Computed values

formula; system; method; mean length of the bonds involved in the stretch [Å]; Cartesian interatomic force constant along the bond [eV/Å²]
α-cristobalite SiO2(101) with a single-silanol density of 4.9 nm⁻²; band of the Si-O stretch of OH bonded to Hf and Si (one mode per cell) at the reacting site before the step Hf-O-H* + SiMe3(NMe2) → Hf-O-SiMe3* + HNMe2 (earlier: HfCl4 binds at O-H and loses Cl as HCl, then H2O replaces the grafted group's Cl with OH, releasing HCl (three times)), simulation cell of 1.6 nm²; r2SCAN+rVV10; 1.668; 19.9